DFT results

- RbMnCl4 in No. 2: r2SCAN+U+rVV10 energy of formation -1.62 eV/atom